First-principles data

crystal & space group & functional & result \\
\hline
orthorhombic EuNiO$_3$ perovskite & - & r2SCAN+U & electrons per atom (filled shells, O 2p) 4.9; band centre from the Fermi level (filled shells, O 2p) -3.04 eV \\
AcGa2BO6 & C2/c & r2SCAN & electrons per atom (filled shells, Ac 5f) 0.4; band centre from the valence band top (filled shells, Ac 5f) -2.03 eV; electrons per atom (filled shells, B 2p) 1.0; band centre from the valence band top (filled shells, B 2p) -4.69 eV; electrons per atom (filled shells, O 2p) 4.9; band centre from the valence band top (filled shells, O 2p) -2.07 eV \\
CuPt-ordered In$_2$SbAs & R3m, #160 & r2SCAN+rVV10 & electrons per atom (filled shells, In 5s) 1.1; band centre from the Fermi level (filled shells, In 5s) -6.06 eV; electrons per atom (filled shells, In 5p) 1.8; electrons per atom (filled shells, Sb 5s) 1.4; band centre from the Fermi level (filled shells, Sb 5s) -9.35 eV; electrons per atom (filled shells, Sb 5p) 3.6 \\
La4GeSbSe2 & P2/m & r2SCAN+rVV10 & electrons per atom (filled shells, La 5d) 2.0; electrons per atom (filled shells, La 4f) 0.2; band centre from the Fermi level (filled shells, La 4f) -1.98 eV; electrons per atom (filled shells, Ge 4s) 1.4; band centre from the Fermi level (filled shells, Ge 4s) -7.57 eV; electrons per atom (filled shells, Ge 4p) 3.0 \\